Q: What does DFT-LDA give for LaCuAlSi<sub>2</sub> (I-4m2)?
A: The DOS near E<sub>F</sub> (about ±0.4 eV) is 0.387 states/eV per atom.

Q: What does HSE06 hybrid DFT give for a neutral Ge-on-Si antisite in SrZn2GeSi (I4mm) (25-atom cell)?
A: The DOS near E<sub>F</sub> (about ±0.4 eV) is 0.160 states/eV per atom.

Task: estimate the mBEEF result for CoGa<sub>5</sub> (I4/mcm).
Answer: DOS near E<sub>F</sub> (about ±0.4 eV) 0.336 states/eV per atom

Q: What does r2SCAN meta-GGA give for Co incorporated on the Cr sublattice (CoCr) (site 2 of 3) in rhombohedral Cr<sub>2</sub>Se<sub>3</sub> (25% Co)?
A: The DOS near E<sub>F</sub> (about ±0.4 eV) is 0.425 states/eV per atom, the spin polarization near the Fermi level is 42.30 %, the net spin magnetic moment per cell is 9.131 Bohr magnetons and the maximum spin magnetic moment on a single atom is 3.132 Bohr magnetons.

Q: What does HSE06 hybrid DFT give for a neutral Ta vacancy defect (VTa) (14-fold site) in Ta<sub>8</sub>W (I4/mmm) (27-atom cell)?
A: The DOS near E<sub>F</sub> (about ±0.4 eV) is 0.975 states/eV per atom.

Task: estimate the r2SCAN meta-GGA result for I incorporated on the Te sublattice (I<sub>Te</sub>) (4-fold site) in V<sub>4</sub>AgTe<sub>8</sub> (I-4m2) (1 in 16).
Answer: DOS near E<sub>F</sub> (about ±0.4 eV) 0.484 states/eV per atom, spin polarization near the Fermi level 48.05 %, net spin magnetic moment per cell 13.05 Bohr magnetons and maximum spin magnetic moment on a single atom 1.993 Bohr magnetons

Q: What does DFT-LDA give for a neutral W antisite on the Cr site (W<sub>Cr</sub>) in CrV<sub>2</sub>WN<sub>4</sub> (P-6m2) (32-atom cell)?
A: The DOS near E<sub>F</sub> (about ±0.4 eV) is 0.483 states/eV per atom.

Task: estimate the HSE06 hybrid DFT result for MgPt<sub>4</sub>Pd<sub>4</sub> (I4/mmm).
Answer: DOS near E<sub>F</sub> (about ±0.4 eV) 0.659 states/eV per atom

Task: estimate the r²SCAN+SOC result for Hf substituting for Y in Y2BiO2 (I4/mmm) (25% Hf) (remark: doubtful: the average over energy may be far from the value at the Fermi level itself, and can even change the other way).
Answer: DOS near E<sub>F</sub> (about ±0.4 eV) 0.192 states/eV per atom

Task: estimate the GGA-PBEsol result for Os incorporated on the Fe sublattice (OsFe) in FeNiZn<sub>2</sub> (P4mm) (1 in 8).
Answer: DOS near E<sub>F</sub> (about ±0.4 eV) 0.568 states/eV per atom, spin polarization near the Fermi level -14.27 %, net spin magnetic moment per cell 19.45 Bohr magnetons and maximum spin magnetic moment on a single atom 2.450 Bohr magnetons

Q: What does r²SCAN+SOC give for Sb incorporated on the Sn sublattice (SbSn) in La<sub>8</sub>CuSn<sub>2</sub> (P-1) (1 in 6)?
A: The DOS near E<sub>F</sub> (about ±0.4 eV) is 1.066 states/eV per atom.

Task: estimate the HSE06 hybrid DFT result for a neutral Ir vacancy defect (VIr) in WMoRuIr (Pmmm) (32-atom cell).
Answer: DOS near E<sub>F</sub> (about ±0.4 eV) 0.584 states/eV per atom

Task: estimate the GGA-PBEsol result for NiPd3Pt4Sn4 (Cm).
Answer: DOS near E<sub>F</sub> (about ±0.4 eV) 0.344 states/eV per atom

Task: estimate the r2SCAN meta-GGA result for Ti<sub>3</sub>Te (P1).
Answer: DOS near E<sub>F</sub> (about ±0.4 eV) 0.813 states/eV per atom

Task: estimate the SOGGA result for Al incorporated on the Ge sublattice (AlGe) in Sr<sub>2</sub>Zn<sub>2</sub>GeSn (P-6m2) (1 in 4).
Answer: DOS near E<sub>F</sub> (about ±0.4 eV) 0.342 states/eV per atom

Task: estimate the r2SCAN meta-GGA result for Ge incorporated on the Al sublattice (GeAl) (site 2 of 7) in Ni<sub>4</sub>Cu<sub>3</sub>Al<sub>7</sub> (Amm2) (7.14% Ge).
Answer: DOS near E<sub>F</sub> (about ±0.4 eV) 0.274 states/eV per atom

Task: estimate the SG4 result for MgAg<sub>2</sub>Zn (P4/mmm).
Answer: DOS near E<sub>F</sub> (about ±0.4 eV) 0.254 states/eV per atom

Task: estimate the GGA-PBEsol result for Bi substituting for Si in A15 Nb3Si (Pm-3n) (12.5% Bi).
Answer: DOS near E<sub>F</sub> (about ±0.4 eV) 1.028 states/eV per atom

Task: estimate the HSEsol result for Pd<sub>3</sub>As (P1).
Answer: DOS near E<sub>F</sub> (about ±0.4 eV) 0.321 states/eV per atom

Q: What does N12 give for a neutral Pd vacancy in Y2PdAg (P4/mmm) (32-atom cell)?
A: The DOS near E<sub>F</sub> (about ±0.4 eV) is 0.801 states/eV per atom.

Q: What does GGA-PBEsol give for Si substituting for Nb in delta′-NbN (P63/mmc) (1 in 18)?
A: The DOS near E<sub>F</sub> (about ±0.4 eV) is 0.263 states/eV per atom.

Q: What does HISS give for Zr2AuAl2 (C2/m)?
A: The DOS near E<sub>F</sub> (about ±0.4 eV) is 0.402 states/eV per atom.

Task: estimate the GGA-PBEsol result for ScHf<sub>3</sub>Zr<sub>2</sub> (P-62m).
Answer: DOS near E<sub>F</sub> (about ±0.4 eV) 0.893 states/eV per atom

Task: estimate the MS-PBEl result for As incorporated on the S sublattice (AsS) (next to 3 Mo) in TaMoSSe<sub>3</sub> (P3m1) (1 in 6).
Answer: DOS near E<sub>F</sub> (about ±0.4 eV) 0.454 states/eV per atom